DFT results

We ran MACE-MPA-0 (machine-learned potential) on Sc₂GaN₃ (P3̄m1, trigonal) (-1.5% biaxial strain in the (0001) plane) and found that its energy relative to the unstrained cell is 7.632 meV/atom and its mean in-plane stress, positive in tension is -7.717 GPa.
We ran DFT-PBEsol on MgZrRuIn (P4mm) and found that its volume is 18.8 Å³ per atom.
When MgPb₂S₂Se (P3m1, trigonal) is calculated with SevenNet-l3i5 (machine-learned potential), the energy of formation is -0.68 eV per atom.
We ran DFT (r2SCAN) on Sc₄InBN₆ (P3m1, trigonal) and found that its hole mass (harmonic mean over directions) is 0.642 m_e.
When Sn₂GeSiO₈ (Cmmm, orthorhombic) (+1.2% uniaxial strain along [001]) is calculated with DFT-PBEsol, the lattice constant a is 6.328 Å, the lattice constant b is 6.474 Å, the lattice constant c is 6.095 Å, the density is 6.200 g/cm³, the mean distance to the nearest neighbour is 1.866 Å and the shortest distance from Ge to its first shell of neighbours is 1.850 Å.
When InGa₄AlN₆ (Cm, monoclinic) is calculated with DFT (LDA), the mean electron mass is 0.18 electron masses.
When Ge₂ZrTiO₈ (P2, monoclinic) (-1.5% biaxial strain in the (001) plane) is calculated with DFT (r2SCAN) (remark: doubtful), the hole mass (harmonic mean over directions) is 3.534 m_e.
We ran PBE+D3(BJ) on W3ZrSe8 (Pmm2) and found that its volume is 20.8 Å³ per atom.
We ran DFT (r2SCAN) on a free-standing 2D crystal of carbon (remark: without LO-TO splitting) and found that its top optical phonon is 1603 cm⁻¹.
We ran DFT-PBEsol on sodium carbonate (C2/m, monoclinic) (+3% uniaxial strain along [001]) (remark: doubtful) and found that its hole mass (harmonic mean over directions) is 2.817 m_e.
We ran DFT-PBEsol on wurtzite boron nitride (+1.5% uniaxial strain along [0001], other dimensions held) and found that its mean distance to the nearest neighbour is 1.562 Å, its shortest distance from N to its first shell of neighbours is 1.562 Å and its longest distance from N to its first shell of neighbours is 1.599 Å.
We ran PET-MAD-S 1.6 (machine-learned potential) on GaBP₂ (P3m1, trigonal) and found that its shear modulus (Hill average) is 80.72 GPa, its Young's modulus (Hill average) is 195.3 GPa, its elastic constant C11 is 212.9 GPa, its elastic constant C12 is 56.65 GPa, its elastic constant C13 is 43.40 GPa and its elastic constant C33 is 305.9 GPa.